| compound | space group | system | method | atomic volume [Å³ per atom] |
|---|---|---|---|---|
| AuAg2Sn | Ama2 | - | SevenNet-l3i5 (machine-learned potential) | 19.6 |
| Ga6PAs5 | Cm | -2.25% biaxial strain in the (001) plane | GFN1-xTB (tight binding) | 23.0 |
| PtPdNi2Ge4 | Pm | +2% biaxial strain in the (001) plane | r²SCAN | 15.2 |
| TiSi (titanium monosilicide) | Cmmm | +1% uniaxial strain along [001] | PBE | 14.6 |